| Crystal | System | Method | Remark | Work function of the uncoated surface [eV] |
|---|---|---|---|---|
| bare Cu(111) substrate | ordered monolayer of the phosphonic acid C11H25O3P (R-PO(OH)2 → RPO3H* + ½ H2, R = undecyl), 3.64 molecules/nm², 1 per cell | optB88-vdW on rev-vdW-DF2 geometries | not checked against measurements; noisy by about 0.05 eV | 5.08 |